Calculated properties

With r2SCAN with HSE06 band edges, we obtain for a Ta atom occupying a Mo lattice site in Mo2O4(P2O7) (Pnma) (Wyckoff site 4c, atomic coordinates 0.25, 0.25, 0.48) (remark: further charges may be stable) a (0/+2) level relative to the valence band maximum of 1.76 eV, a (0/+2) level's depth below the conduction band minimum of 2.46 eV, a (-1/0) level relative to the valence band maximum of 1.85 eV and a (-1/0) level's depth below the conduction band minimum of 2.37 eV.
Calculations on Sn vacancy in Pt2SnS6 (C2/m) with DFT-HSE06 (remark: further charges may be stable) yield a (0/+1) level relative to the valence band maximum of 0.18 eV, a (0/+1) level's depth below the conduction band minimum of 1.75 eV, a (-2/0) level relative to the valence band maximum of 1.62 eV and a (-2/0) level's depth below the conduction band minimum of 0.31 eV.
With DD-RSH-CAM, we obtain for an O vacancy in Ca2TiO4 (Pnma) (Wyckoff site 4c, atomic coordinates 0.05, 0.25, 0.72) (remark: further charges may be stable) a (+1/+2) level relative to the valence band maximum of 3.95 eV, a (+1/+2) level's depth below the conduction band minimum of 3.70 eV, a (0/+1) level relative to the valence band maximum of 4.98 eV and a (0/+1) level's depth below the conduction band minimum of 2.67 eV.
With DFT-HSE06, we obtain for a N atom occupying a S lattice site in Nd2Ti2O5S2 (I4/mmm) (remark: further charges may be stable; 4f levels left out) a (-1/0) level relative to the valence band maximum of 0.17 eV and a (-1/0) level's depth below the conduction band minimum of 1.85 eV.
With DFT-HSE06, we obtain for a Si vacancy in K6Si2O7 (P2_1/c) a (-2/-1) level relative to the valence band maximum of 3.34 eV, a (-2/-1) level's depth below the conduction band minimum of 1.91 eV, a (-3/-2) level relative to the valence band maximum of 4.59 eV, a (-3/-2) level's depth below the conduction band minimum of 0.67 eV, a (-4/-3) level relative to the valence band maximum of 4.77 eV and a (-4/-3) level's depth below the conduction band minimum of 0.49 eV.
With r2SCAN with HSE06 band edges, we obtain for a Si atom occupying a Ga lattice site in sodium gallate (NaGaO2) (Pna2_1) a (0/+1) level relative to the valence band maximum of 4.53 eV and a (0/+1) level's depth below the conduction band minimum of 0.13 eV.
Calculations on an interstitial H atom in zircon-type scandium arsenate (I4_1/amd) with DD-RSH-CAM yield a (-1/+1) level relative to the valence band maximum of 5.71 eV and a (-1/+1) level's depth below the conduction band minimum of 1.98 eV.
With DFT-HSE06, we obtain for a Pb atom occupying a Bi lattice site in rhombohedral bismuth triselenide (R-3m) a (-1/0) level relative to the valence band maximum of 0.00 eV and a (-1/0) level's depth below the conduction band minimum of 0.79 eV.
With r2SCAN with HSE06 band edges, we obtain for a Li atom occupying a Mg lattice site in spinel Y2MgS4 (Fd-3m) (remark: further charges may be stable) a (-1/+3) level relative to the valence band maximum of 0.32 eV and a (-1/+3) level's depth below the conduction band minimum of 2.47 eV.
Calculations on antisite Hg on the Zn sublattice in Hg2ZnS3 (Cmc2_1) with r2SCAN with HSE06 band edges (remark: further charges may be stable) yield a (0/+2) level relative to the valence band maximum of 0.09 eV and a (0/+2) level's depth below the conduction band minimum of 1.17 eV.
Calculations on a F atom occupying a Se lattice site in Zn3Te2Se (Cc) with r2SCAN+rVV10 with HSE06 band edges yield a (-1/+1) level relative to the valence band maximum of 1.35 eV and a (-1/+1) level's depth below the conduction band minimum of 0.87 eV.
With DFT-HSE06, we obtain for an O self-interstitial in Ba2OTe (P4/nmm) (remark: further charges may be stable) a (-2/0) level relative to the valence band maximum of 1.68 eV and a (-2/0) level's depth below the conduction band minimum of 0.93 eV.
Calculations on a Se vacancy in Mg3Se2S (Cc) (Wyckoff position 4a (0.38, 0.08, 0.13)) with r2SCAN+rVV10 with HSE06 band edges yield a (+1/+2) level relative to the valence band maximum of 1.98 eV, a (+1/+2) level's depth below the conduction band minimum of 1.87 eV, a (0/+1) level relative to the valence band maximum of 2.04 eV, a (0/+1) level's depth below the conduction band minimum of 1.81 eV, a (-1/0) level relative to the valence band maximum of 3.82 eV and a (-1/0) level's depth below the conduction band minimum of 0.03 eV.
Calculations on an Al atom occupying a Si lattice site in sinoite (disilicon dinitride oxide) with DFT-HSE06 (remark: further charges may be stable) yield a (-1/0) level relative to the valence band maximum of 0.75 eV and a (-1/0) level's depth below the conduction band minimum of 5.83 eV.
With DFT-r2SCAN, we obtain for an O vacancy adjacent to a Mg atom occupying an Al lattice site in α-aluminium oxide (remark: at or just beyond a band edge in HSE06) a (-3/-1) level relative to the valence band maximum of 7.65 eV.
Calculations on a F atom occupying an O lattice site in moganite (silicon dioxide) (8f site at (0.11, 0.16, 0.93)) with DD-RSH-CAM (remark: further charges may be stable) yield a (-1/+1) level relative to the valence band maximum of 7.45 eV and a (-1/+1) level's depth below the conduction band minimum of 3.43 eV.
With r2SCAN+rVV10 with HSE06 band edges, we obtain for a F atom occupying a Te lattice site in chalcopyrite copper gallium telluride (remark: further charges may be stable) a (-1/+1) level relative to the valence band maximum of 0.56 eV, a (-1/+1) level's depth below the conduction band minimum of 0.83 eV, a (-3/-1) level relative to the valence band maximum of 1.28 eV and a (-3/-1) level's depth below the conduction band minimum of 0.11 eV.
With r2SCAN with HSE06 band edges, we obtain for a Ga atom occupying a Sn lattice site in Nb2NiRuSn2 (I-42d) a (-1/0) level relative to the valence band maximum of 0.01 eV and a (-1/0) level's depth below the conduction band minimum of 0.56 eV.
Calculations on interstitial H in CaO2 (C2/c) with DFT-HSE06 (remark: further charges may be stable) yield a (0/+1) level relative to the valence band maximum of 0.70 eV, a (0/+1) level's depth below the conduction band minimum of 4.47 eV, a (-1/0) level relative to the valence band maximum of 1.00 eV and a (-1/0) level's depth below the conduction band minimum of 4.17 eV.
With DD-RSH-CAM, we obtain for an interstitial H atom in SrCa5O6 (C2/m) a (-1/+1) level relative to the valence band maximum of 4.83 eV and a (-1/+1) level's depth below the conduction band minimum of 2.08 eV.
Calculations on a vanadium atom occupying a Sc lattice site in ScIn(BO3)2 (R-3) with DFT-HSE06 yield a (+1/+2) level relative to the valence band maximum of 0.45 eV, a (+1/+2) level's depth below the conduction band minimum of 5.53 eV, a (0/+1) level relative to the valence band maximum of 1.69 eV, a (0/+1) level's depth below the conduction band minimum of 4.29 eV, a (-1/0) level relative to the valence band maximum of 4.32 eV and a (-1/0) level's depth below the conduction band minimum of 1.66 eV.
Calculations on an interstitial H atom in CdPdF6 (R-3) with DFT-HSE06 yield a (0/+1) level relative to the valence band maximum of 2.28 eV, a (0/+1) level's depth below the conduction band minimum of 1.80 eV, a (-1/0) level relative to the valence band maximum of 3.22 eV and a (-1/0) level's depth below the conduction band minimum of 0.86 eV.
Calculations on H vacancy in C16H17N3O4 (P-1) (site 2i at 0.19 0.44 0.7) with DD-RSH-CAM (remark: further charges may be stable) yield a (-1/0) level relative to the valence band maximum of 2.43 eV and a (-1/0) level's depth below the conduction band minimum of 1.47 eV.
With r2SCAN+rVV10 with HSE06 band edges, we obtain for a F atom occupying a Se lattice site in TlDySe2 (R-3m) (remark: 4f levels left out) a (0/+1) level relative to the valence band maximum of 1.26 eV, a (0/+1) level's depth below the conduction band minimum of 0.44 eV, a (-1/0) level relative to the valence band maximum of 1.54 eV and a (-1/0) level's depth below the conduction band minimum of 0.16 eV.